| Crystal | Case | Theory | Remark | ⁶⁷Zn quadrupolar coupling constant C_Q [MHz] |
|---|---|---|---|---|
| amorphous In-Ga-Zn oxide (In:Ga:Zn = 1:3:6) | Zn atom (bonded to 4 O; 3.05 Å from the defect) at interstitial H (charge +1; as a hydroxyl; nearest metals Zn at 2.4 Å, Zn at 2.5 Å, Zn at 2.7 Å, Ga at 2.9 Å and In at 2.9 Å) | LAK on r2SCAN geometries | such values missed their lab check; a learned potential made the glass | -14.9 |